[r2SCAN+U] YMo16O44 (P1): mean Y Bader volume = 12.6 Å3, mean Mo Bader volume = 10.6 Å3, mean O Bader volume = 16.7 Å3
[r2SCAN] La3TeO6Cl3 (P6_3/m): mean La Bader volume = 18.0 Å3, mean Te Bader volume = 9.4 Å3, mean Cl Bader volume = 25.6 Å3, mean O Bader volume = 12.4 Å3
[r2SCAN] LaCu6Au6 (Immm): mean La Bader volume = 19.1 Å3, mean Cu Bader volume = 11.8 Å3, mean Au Bader volume = 19.8 Å3
[r2SCAN+rVV10] Ba4In2Te2S5 (P4/mbm): mean Ba Bader volume = 26.7 Å3, mean In Bader volume = 19.7 Å3, mean Te Bader volume = 43.4 Å3, mean S Bader volume = 30.7 Å3
[r2SCAN] K2Mo2O5(SeO3)2 (Pnma): mean K Bader volume = 18.9 Å3, mean Mo Bader volume = 9.1 Å3, mean Se Bader volume = 16.3 Å3, mean O Bader volume = 15.1 Å3
[r2SCAN+rVV10] W2MoTe4Se2 (P3m1): mean W Bader volume = 16.4 Å3, mean Mo Bader volume = 14.7 Å3, mean Te Bader volume = 29.9 Å3, mean Se Bader volume = 27.4 Å3
[r2SCAN] Fe4Pd5Au (P4/mmm): mean Fe Bader volume = 11.1 Å3, mean Pd Bader volume = 16.2 Å3, mean Au Bader volume = 17.3 Å3
[r2SCAN] Pd4Ga3Si (R3): mean Pd Bader volume = 16.7 Å3, mean Ga Bader volume = 12.3 Å3, mean Si Bader volume = 12.7 Å3
[r2SCAN] Sr2MgGa (P4/mmm): mean Sr Bader volume = 23.1 Å3, mean Mg Bader volume = 43.3 Å3, mean Ga Bader volume = 41.3 Å3
[r2SCAN] Fe2RhIr (P4/mmm): mean Fe Bader volume = 9.6 Å3, mean Rh Bader volume = 15.9 Å3, mean Ir Bader volume = 18.1 Å3
[r2SCAN] Li4RhSnO6 (C2): mean Li Bader volume = 3.0 Å3, mean Rh Bader volume = 10.7 Å3, mean Sn Bader volume = 9.7 Å3, mean O Bader volume = 13.6 Å3
[r2SCAN] MgPtAg (C2/m): mean Mg Bader volume = 5.4 Å3, mean Pt Bader volume = 25.4 Å3, mean Ag Bader volume = 18.1 Å3
[r2SCAN+rVV10] Ba3Au4Sb4 (Immm): mean Ba Bader volume = 27.7 Å3, mean Au Bader volume = 28.8 Å3, mean Sb Bader volume = 30.1 Å3
[r2SCAN] Mn3Ni12Ge (P4/mmm): mean Mn Bader volume = 10.1 Å3, mean Ni Bader volume = 11.3 Å3, mean Ge Bader volume = 12.4 Å3
[r2SCAN] CuSe (F-43m): mean Cu Bader volume = 14.1 Å3, mean Se Bader volume = 26.1 Å3
[r2SCAN] ZrTi2AgN (P4/mmm): mean Zr Bader volume = 14.3 Å3, mean Ti Bader volume = 11.9 Å3, mean Ag Bader volume = 26.8 Å3, mean N Bader volume = 12.1 Å3